As dangling bond (backed by two Ga and one As) with O in place of the As near the interface of Al2O3 on As-terminated GaAs(001), 1.2 Å into the GaAs from interface 2, the lower As-terminated (001) face of GaAs against Al2O3; DFT-r2SCAN (remark: one site in one model; not checked against measurements); passivation reaction energy (negative if exothermic) exchanging atoms with O2 molecules and grey As (Fermi level at mid-gap of GaAs) -0.90 eV